Calculations on the lanthanum–zirconium complex (La_{Al}–Zr_{Al}) in sapphire (alumina) (charge -1, spin 1, about C1 symmetry, nucleus: Al with 6 O at 1.85 to 2.01 Å, 3.47 Å from the atom with the most spin) with r2SCAN on HSE06 geometries (remark: the isotropic part lacks core polarization) yield a ²⁷Al Fermi contact coupling A_iso of 8.36 MHz and a ²⁷Al anisotropic hyperfine constant b (A∥ = a + 2b) of 0.63 MHz.

With RPBE//r2SCAN+rVV10, we obtain for the etch step (*C)3CF + F(g) → (*C)2CF2 + *C• (F• breaking the C-C back bond) on diamond(111), with one F on each top C atom (0.88 nm² cell) (remark: not checked against measurements) a pre-reaction adsorption energy, negative for a bound state of -0.03 eV.

With HSE06 ΔSCF, we obtain for an O atom (bonded to 3 Al at 1.83 to 1.93 Å; 4.7 Å from the defect's centre; 4.0 Å into the amorphous Al2O3 from the interface) at an O vacancy (charge +2; 0.4 Å into the amorphous Al2O3 from the interface) in a stack of a-Al2O3/a-In3GaZn2O8 stack (remark: atoms' shifts narrowly missed their lab check; one small model of the interface; includes a wider rearrangement of the stack; not converged with the cell's size) an O 1s core-level shift with respect to the mean binding energy in the interior of a-Al2O3 without the defect of 0.93 eV.

With PBEsol on rescaled r2SCAN geometries, we obtain for a free-standing (110) slab, 1.3 nm thick, of cubic scandium trialuminide (Pm-3m) (9 atomic layers, both faces Al-terminated, with 4.2 Cl atoms/nm² adsorbed in an ordered layer on the top face, 300 K, current along [001]) (remark: not checked against measurements) a ballistic Landauer conductance per width of 9.51 G₀/nm, a ballistic conductance per unit cross-sectional area of 0.569 ×10¹⁵ S/m², a ballistic conductance per unit area normalised by its bulk value of 0.973, a conductivity relative to bulk at the same constant relaxation time of 0.668 and a ballistic conductance relative to the clean film along the same crystal direction of 0.910.

With r2SCAN meta-GGA, we obtain for an O atom (bonded to 1 In, 1 Ga and 2 Zn; to 1 In, 1 Ga and 1 Zn without the defect; 2.63 Å from the defect) at interstitial H (charge -1; as H on metal; nearest metals Zn at 1.6 Å, Zn at 1.9 Å, Ga at 2.5 Å, Zn at 2.6 Å and Ga at 3.0 Å) in amorphous 1:1:2 indium-gallium-zinc oxide (remark: such values missed their lab check; a learned potential made the glass; usually not the lowest form at this charge) a C_Q (e²qQ/h) of ¹⁷O of 4.32 MHz and an electric field gradient asymmetry parameter of 0.85.

With r2SCAN ΔSCF on r2SCAN+rVV10 geometries, we obtain for a surface Zn atom (bonded to 3 O, and to Cl of the adsorbate; level with the adsorbate-free surface's top heavy atom; Zn-O 1.89 to 2.00 Å, Zn-adsorbate Cl 2.46 Å) beside reacted HCl (split into Cl (on Zn) and H (on O)) on bare wurtzite ZnO(10-10) (coverage 0.75 per nm²) (remark: its lab check passed, but had no case like this; its calibration, in a metal, may not carry over; other products may be lower) a Zn 2p3/2 binding energy (referenced to the vacuum level of the adsorbate-free surface, calibrated to one measured line) of 1026.46 eV.

With HSE06 ΔSCF on r2SCAN+rVV10 geometries, we obtain for a surface Mg atom (bonded to 5 O, and to O of the adsorbate; level with the adsorbate-free surface's top heavy atom; one of 3 alike) beside intact adsorbed Mo(CO)6 on bare MgO (100) substrate (coverage 0.71 per nm²) (remark: its lab check passed, but had no case like this; its calibration, in a metal, may not carry over; a bond of the surface opens) a Mg 2p3/2 binding energy (referenced to the vacuum level of the adsorbate-free surface, calibrated to one measured line) of 53.85 eV.

Calculations on the decomposition of surface-bound Al(CH3)3Cl to surface-bound Al(CH3)2Cl and CH3 on aluminum-terminated NiAl(100) with harmonic transition-state theory on rev-vdW-DF2 (remark: this method missed its lab check on barriers) yield a base-10 logarithm of the per-site reverse rate constant in s⁻¹ at 300 °C and unit coverages of 3.0.

With r2SCAN meta-GGA, we obtain for Ru in place of Ti at the coincidence-lattice heterointerface of C54 TiSi2(001) and Si-terminated 3C-SiC(111) (substituting on the most compressed Ti site, one solute atom per 0.59 nm², matched at 3:7 surface cells, rotated by 10.7°, SiC strained by 1.6% and 1%, with a the shortest axis and c the longest) (remark: not checked against measurements; an idealized interface, with no sites tried inside the SiC) a bulk-to-segregation-site energy difference for the solute, substitutional in bulk TiSi2 as reference (negative = exothermic segregation) of 0.21 eV.

Calculations on (In, Ta) co-doped SrZrO3 perovskite (1 In and 1 Ta on Zr sites per 8 f.u.) (lowest arrangement found, stress-free, space group P-1, pseudocubic axes a ≤ b ≤ c) with r2SCAN+rVV10 (remark: this method missed its lab check) yield a frequency of the a-polarised soft phonon of 116 1/cm, a soft-mode frequency along the b axis of 97 1/cm, a polar soft-mode frequency ω_SM along c of 205 1/cm, a soft-mode dielectric strength normalised to the sum over all polar phonons (E ∥ a) of 0.10, a proportion of the ionic dielectric response along b arising from the soft phonon of 0.10 and a fraction of the c-axis ionic permittivity due to the soft mode of 0.18.

With transition-state theory with Eckart tunneling on PW6B95-D3(BJ)//ωB97X-D3(BJ), we obtain for the reaction of MoO(CH3O)2Cl2 with CH3OH to form MoO(CH3O)3Cl and HCl in the gas phase (remark: the same calculation in ωB97M-V missed its lab check on rates) a log₁₀ of the second-order rate constant (cm³ molecule⁻¹ s⁻¹) in the infinite-pressure limit at 100 °C of -15.2, a log₁₀ of the second-order rate constant (cm³ molecule⁻¹ s⁻¹) in the infinite-pressure limit at 200 °C of -15.0, a log₁₀ of the second-order rate constant (cm³ molecule⁻¹ s⁻¹) in the infinite-pressure limit at 300 °C of -14.9 and a log₁₀ of the second-order rate constant (cm³ molecule⁻¹ s⁻¹) in the infinite-pressure limit at 400 °C of -14.8.

With r2SCAN+rVV10, we obtain for layered hexagonal (held flat) Al0.75Sc0.25N with Zn on 4.17% of the cation sites and Hf on 4.17% of the cation sites (stress-free, one quasi-random Al32Sc12Hf2Zn2N48 cell) (remark: not checked against measurements) a lattice constant a of 3.419 Å and a unit-cell parameter c of 4.295 Å.

Calculations on a Zn atom (bonded to 4 O at 1.87 to 2.14 Å) in amorphous In-Zn-O with In:Zn = 2:1 (defect-free, quenched sample 3) with HSE06 on r2SCAN geometries (remark: such values missed their lab check; a learned potential made the glass) yield a ⁶⁷Zn NQCC (C_Q) of 28.5 MHz.

With r2SCAN with half a core hole, we obtain for an O atom (neighbours Ga at 1.86 Å (which has 4 O), Ga at 1.93 Å (4 O), Ga at 2.00 Å (5 O)) in amorphous In-Ga-O with In:Ga = 1:2 (defect-free, quenched sample 6, 1 eV broadening, energy scale calibrated to ZnO's measured peak) (remark: such values missed their lab check; a learned potential made the glass) an O K-edge absorption onset at a cross section of 0.25 Mb of 533.00 eV, a centroid energy of the O K-edge absorption spectrum between 528 and 548 eV of 539.18 eV, a position of the 1st of 3 absorption peaks at the O K edge of 535.4 eV, a hν at the 2nd of 3 O K-edge absorption maxima of 538.6 eV and an E_peak (O K-edge absorption, peak 3 of 3) of 546.6 eV.

With DFT (PBEsol), we obtain for the band of the O-H stretch of weakly hydrogen-bonded OH bonded to Si (one mode per cell) at the reacting site before the step O-SiMe3* + InMe3 → O-InMe2* + SiMe4 (earlier: SiMe3(NMe2) binds at O-H and loses NMe2 as HNMe2) on SiO2(101) (α-cristobalite, 4.9 single silanols/nm²) (1.6 nm² cell) (remark: not checked against measurements) an IR intensity per cell from the dynamic dipole normal to the surface of 0.6 km/mol.

Calculations on N trapped at a vacancy of C in NbC (Fm-3m) (N next to 6 Nb) with r2SCAN meta-GGA yield a N LVM energy (lowest of 3 modes, fixed host) of 50 meV, a second-lowest of the three local vibrational mode energies of N (host atoms fixed) of 50 meV and a highest vibrational mode energy ħω of N (host atoms fixed) of 50 meV.